Simulation summary

crystal & space group & system & method & remark & result & measured \\
\hline
InBiSe$_{3}$ & R3m, rhombohedral & freestanding sheet, 3 ML & PBE+D3(BJ) & - & average nearest-neighbor distance ⟨d$_{NN}$⟩ 2.799 Å; thickness between the outermost atoms 25.36 Å; average interlayer spacing 9.338 Å & - \\
InAs & - & (110) film, about 13 Å thick, with Sb for the outermost As & r2SCAN+D3(BJ)-ATM & - & electron affinity (EA) 4.20 eV & - \\
InAl3N4 & P3m1 & (11-20) surface, 8.0 Å film & PET-OMat-S (machine-learned potential) & - & E$_{surf}$ 1.63 J m-2 & - \\
Sc2GaAlO6 & R3 & Ge substituting for Ga, 1 in 4 & PBE & - & energy of substitution 2.33 eV & - \\
ordered Hf$_{0.5}$Zr$_{0.5}$MoC$_{2}$(0 1 0) surface & C2/m, monoclinic & d$_{slab}$ = 4.7 Å & PBEsol & - & work function Φ 3.91 eV & - \\
zinc-blende GaAs & F-43m & - & r2SCAN & - & a-axis lattice constant 5.665 Å; ρ 5.286 g cm⁻³; average nearest-neighbor distance ⟨d$_{NN}$⟩ 2.453 Å; mean bond length at the Ga site for 4-fold coordination 2.453 Å & a = 5.65 Å (unstrained), density = 5.317 g/cm³ (zincblende, 300 K) \\
hP12-WB2 & P63/mmc & - & PBEsol & - & density of states within about 0.4 eV of the Fermi energy 0.275 states/eV per atom & - \\
silica(0 1 0) surface & Pna2$_{1}$, orthorhombic & d$_{slab}$ = 7.1 Å & PBE & - & ionization potential 8.04 eV & SiO2 (amorphous): ionisation energy = 9.4 eV \\
Z-phase CrNbN(1 0 0) surface & - & d$_{slab}$ = 7.5 Å & vdW-DF-cx & doubtful & spin polarization P close to the Fermi level 17.65 %; highest spin magnetic moment among all atomic sites 1.876 μB & - \\
PdCs$_{2}$I$_{6}$ & I4/mmm, tetragonal & - & HSE06@PBE & - & calculated electronic band gap 1.26 eV & - \\
W$_{2}$VSi$_{6}$(0 1 0) surface & Immm, orthorhombic & d$_{slab}$ = 7.8 Å & PBEsol & - & average nearest-neighbor distance ⟨d$_{NN}$⟩ 2.516 Å; distance between the top and bottom atomic planes of the slab 6.404 Å; minimum interatomic distance 2.471 Å & - \\
HfTa4NbN6 & Cm & - & PBE & - & calculated electronic band gap 0.00 eV & - \\